{"compound": "amorphous In-Ga-Zn oxide (In:Ga:Zn = 3:1:1)", "system": "Zn atom (bonded to 4 O; to 5 O without the defect; 2.43 Å from the defect) at an O vacancy with one H 3.9 Å away (charge +1; as H on metal; the missing O was bonded to 1 In and 3 Zn; the metals nearest to the vacant site are Zn at 2.0 Å, Zn at 2.1 Å, Zn at 2.4 Å, In at 2.5 Å and In at 3.0 Å)", "method": "LAK on r²SCAN geometries", "remark": "such values missed their lab check; a learned potential made the glass", "quadrupole coupling C_Q of ⁶⁷Zn [MHz]": -19.8}
{"compound": "MgZn3Se4", "space_group": "P-43m", "system": "B on Se's site, an ordered alloy", "method": "DD-RSH-CAM", "remark": "this charge state isn't settled", "distance from the B atom to its nearest neighbour, Se (charge +2) [Å]": 2.05, "displacement of the B atom from the lattice site (charge +2) [Å]": 2.07, "distance from the B atom to its nearest neighbour, Zn (charge 0) [Å]": 2.28, "displacement of the B atom from the lattice site (charge 0) [Å]": 0.06, "distance from the B atom to its nearest neighbour, Zn (charge -1) [Å]": 2.07, "displacement of the B atom from the lattice site (charge -1) [Å]": 0.12}
{"compound": "Ta diffusion along the (21-31) twin boundary in hcp Ru", "method": "RPBE", "remark": "the same calculation in r2SCAN missed its lab check; may depend on the cell's width", "migration barrier of the Ta interstitial or interstitialcy (along [-12-1-3]) [eV]": 1.71, "migration barrier of the Ta interstitial or interstitialcy (in the plane, perpendicular to [-12-1-3]) [eV]": 1.71}
{"compound": "amorphous Ru48Al12O40 (a-Ru48Al12O40)", "system": "structure obtained by quenching the liquid", "method": "LDA on PBEsol geometries", "remark": "its elements have begun to separate, so it may depend on the cell's size; a learned potential made the glass", "density of states at the Fermi level [states/(eV atom)]": 0.59}
{"compound": "gaseous Ce2(OtBu)8 in the saturated vapor over solid Ce2(OtBu)8", "system": "molecular crystal, space group P21/c, Z = 2 in the primitive cell", "method": "rev-vdW-DF2", "remark": "this method missed its lab check on differences between like compounds; melting and decomposition are ignored; this method overstates metal-organics' vapor pressures, on average over tenfold; a very soft mode may overstate the entropy and pressure; this functional's sublimation energies depend on the pseudopotentials", "mole fraction (at the temperature where the vapor pressure is 1 Torr)": 3.1e-05}
{"compound": "amorphous ternary oxide containing gallium and zinc in a mole ratio of 5 to 1", "system": "O atom (bonded to 3 Ga and 1 Zn; 3.38 Å from the defect) at an O vacancy (charge +2; the missing O was bonded to 2 Ga and 1 Zn; nearest metals Ga at 1.8 Å, Zn at 2.4 Å, Ga at 2.5 Å, Ga at 3.2 Å and Ga at 3.5 Å)", "method": "HSE06 on r²SCAN geometries", "remark": "such values missed their lab check; a learned potential made the glass", "quadrupole coupling C_Q of ¹⁷O [MHz]": -3.27}
{"compound": "β-gallia", "space_group": "C2/m, monoclinic", "system": "interstitial gallium adjacent to a calcium-for-gallium substitution, charge +1, spin 1/2, on the Ga site with 6 O at a mean 2.00 Å, about C1 symmetry, nucleus: Ca with 6 O at 2.16 to 2.30 Å, part of the defect, 5.9 Å from the atom with the most spin", "method": "r²SCAN on HSE06 geometries", "remark": "this charge is never the stable one; the isotropic part lacks core polarization", "isotropic ⁴³Ca hyperfine coupling a [MHz]": -0.09, "axial ⁴³Ca hyperfine coupling b (A∥ = a + 2b) [MHz]": -0.04}
{"compound": "Si40O70 model of amorphous SiOₓ with x = 1.75", "system": "reaction Si-O + H2 → Si-H + H-O of one molecule with one Si-O bond, 3-bond average, typical sites", "method": "r²SCAN on r²SCAN+rVV10 geometries", "remark": "barely checked against measurements; the glass is a bond-switching model; probably about 0.2 eV too low, to judge by coupled cluster on molecules", "transition-state energy (relative to the free gas and the empty glass) [eV]": 2.86, "activation barrier (from the molecule's lowest state beside the bond) [eV]": 2.71}
{"compound": "LaAlO3 (amorphous)", "system": "reaction La-O + H2 → La-H + H-O of one molecule with one La-O bond, typical La–O bond of 2.5 Å, with 8 O around the attacked La and 1 Al plus 3 La on the leaving O, at angles of 92°, 98° and 104° to the bond, bare site", "method": "r²SCAN+rVV10", "remark": "a learned potential made the glass", "Bader charge of the attacked La [e]": 2.16, "Bader charge of the leaving O [e]": -1.51}
{"compound": "In2O3 (amorphous)", "system": "reaction In-O + HBr → In-Br + H-O of one molecule with one In-O bond, at one representative 2.19 Å In–O bond, attacked In coordinated by 6 O, leaving O by 4 In at 97°, 98° and 99° to that bond", "method": "PBE0-D3(BJ) on r²SCAN+rVV10 geometries", "remark": "a learned potential made the glass; the molecule falls apart with no barrier", "theoretical gap of the cell at Γ (in the product) [eV]": 2.46}
{"compound": "polar o-ZrO2 with 12.5% of the cations replaced by Ce", "system": "(001)-oriented film at 0% epitaxial strain, biaxial, one Zr28Ce4O64 special quasirandom structure, uniform switching through the t-phase", "method": "r²SCAN+rVV10", "remark": "this method missed its lab check; real films switch at far lower fields", "intrinsic coercive field from the path's steepest slope (forward) [MV/cm]": 7.0, "intrinsic coercive field from the path's steepest slope (backward) [MV/cm]": 6.5}
{"compound": "wurtzite gallium(III) nitride", "system": "interstitial beryllium atom adjacent to a beryllium-for-gallium substitution, charge-state-specific ground-state geometry", "method": "r2SCAN", "remark": "not checked against measurements", "lowest principal value of the elastic dipole (positive if it expands the crystal) (charge +1, Fermi level at the valence band top) [eV]": -5.6, "middle principal value of the elastic dipole (positive if it expands the crystal) (charge +1, Fermi level at the valence band top) [eV]": -2.8, "highest principal value of the elastic dipole (positive if it expands the crystal) (charge +1, Fermi level at the valence band top) [eV]": 3.5}
{"compound": "substitutional H at a site 1.2 Å below the Rh(110) surface", "system": "H displaced to one side of the vacant site, energy includes forming the vacancy", "method": "RPBE on rescaled rev-vdW-DF2 geometries", "remark": "the same calculation in rev-vdW-DF2 missed its lab check on pure metals", "substitution energy (H taken from gaseous ½ H2, Rh returned to solid Rh) [eV]": 1.10, "segregation energy (from the like site 5.2 Å deep, negative if this site is favored) [eV]": -0.43}
{"compound": "bare WC(0001), ending in W", "system": "ordered monolayer of the amine C18H39N (R-NH2 → RNH2*, R = octadecyl), 1-molecule cell, 4.55 molecules/nm²", "method": "rev-vdW-DF2", "remark": "this kind of calculation missed its lab check", "monolayer thickness (from the uncoated surface's top atom to the molecules', not counting H) [Å]": 20.4}
{"compound": "non-crystalline In–Ga–Zn oxide with [In]:[Ga]:[Zn] = 4:2:3", "system": "O atom (bonded to 2 In and 2 Zn; 2.64 Å from the defect) at an O vacancy (charge +2; the missing O was bonded to 2 In, 1 Ga and 1 Zn; nearest metals In at 2.1 Å, Zn at 2.3 Å, Ga at 2.5 Å, In at 2.7 Å and In at 3.4 Å)", "method": "r2SCAN", "remark": "such values missed their lab check; a learned potential made the glass", "quadrupole coupling C_Q of ¹⁷O [MHz]": 3.24, "field-gradient asymmetry η": 0.15}
{"compound": "Si3Ge (space group P-4m2) in which Ga replaces 1.56% of the Ge atoms (1.9×10²⁰ cm⁻³)", "system": "ordered alloy, neutral dopants in a periodic supercell, undoped r2SCAN lattice parameters, without SOC", "method": "LAK on r²SCAN geometries", "remark": "not checked against measurements", "Fermi level below the valence band edge (undoped host with as many holes in jellium) [eV]": 0.120}
{"compound": "Si diffusion along the Σ19 (116)[1-10] symmetric tilt grain boundary in bcc Mo", "method": "r2SCAN", "remark": "this method missed its lab check", "activation energy including any defect formation (along [1-10]) [eV]": 1.53}
{"compound": "protonolysis reaction SiHCl2NH2(g) + NH3(g) → SiCl2(NH2)2(g) + H2(g)", "method": "CCSD(T)//ωB97X-D3(BJ)", "remark": "the same calculation in ωB97M-V missed its lab check on activation energies", "activation enthalpy at 298 K (from separated reactants, singlet path) [kJ/mol]": 135.5}
{"compound": "gas-phase dissociative ionization e⁻ + MnCp(CO)2(PF3) → MnCp(CO)2 + PF3⁺ + 2 e⁻", "method": "PBE0-D3(BJ)//ωB97X-D3(BJ)", "remark": "not checked against measurements; the double hybrid and the other functionals disagree; a ground state's spin is unsure", "thermochemical threshold energy at 0 K [eV]": 13.12}
{"compound": "amorphous ternary oxide containing indium and gallium in a mole ratio of 1 to 2", "system": "O atom (neighbours Ga at 1.82 Å (which has 5 O), Ga at 1.89 Å (5 O), Ga at 2.04 Å (5 O)), quenched structure 3, no defects", "method": "HSE06 ΔSCF on r²SCAN geometries", "remark": "not checked against measurements; a learned potential made the glass", "core-level O 1s binding-energy shift (relative to its element's mean in the defect-free film) [eV]": -0.19}
{"compound": "gas-phase dissociative ionization e⁻ + Hf(NMe2)2(OiPr) → Hf(NMe2)(OiPr) + NMe2⁺ (rearranged) + 2 e⁻", "method": "r²SCAN-D4//ωB97X-D3(BJ)", "remark": "not checked against measurements", "thermochemical threshold energy at 0 K [eV]": 9.95}
{"compound": "tetragonal strontium titanium oxide", "system": "gold-for-titanium substitution, spin magnetic moments of 0 and 1 μB in charge states -1 and -2, respectively", "method": "HSE06 + one-dimensional multiphonon theory", "remark": "one charge is never the lowest (negative U); depends on the cell's size; may include a distortion of the host itself; from an extrapolated curve; other routes probably dominate; such values missed their lab check badly, and real capture can be far faster", "direct multiphonon capture cross-section at 300 K (hole capture at charge -2) [cm²]": 1.6e-18, "direct multiphonon capture cross-section at 150 K (hole capture at charge -2) [cm²]": 1e-18, "direct multiphonon capture cross-section at 450 K (hole capture at charge -2) [cm²]": 3.8e-18, "direct multiphonon capture coefficient at 300 K (hole capture at charge -2) [cm³/s]": 1e-11, "activation energy of the capture cross-section near 300 K (hole capture at charge -2) [eV]": 0.04}
{"compound": "α-Al2O3", "space_group": "R-3c", "system": "C on Al's site next to Ge on Al's site, charge +1, spin 1/2, about C3 symmetry, nucleus: O with 4 Al at 1.84 to 1.97 Å, 2.57 Å from the atom with the most spin, mean of 3 alike", "method": "PBEsol on HSE06 geometries", "isotropic ¹⁷O hyperfine coupling a [MHz]": -6.35, "axial ¹⁷O hyperfine coupling b (A∥ = a + 2b) [MHz]": -2.78, "quadrupole coupling eQVzz/h of ¹⁷O [MHz]": 2.33, "net spin on the atom (in its Voronoi cell) [electrons]": 0.019}
{"compound": "SiH4 on Si-terminated tetragonal MoSi2(112) with 6.5 preadsorbed I atoms per nm²", "system": "slab area 1.24 × 10⁻¹⁴ cm² per cell", "method": "r²SCAN+rVV10//rev-vdW-DF2", "remark": "the same calculation in rev-vdW-DF2 missed its lab check on clean surfaces; the surface itself rearranges; the layer has a lower arrangement that the search missed", "adsorption energy (negative if bound) [eV]": -0.28, "change in adsorption energy from the clean surface (positive if weaker) [eV]": -0.05}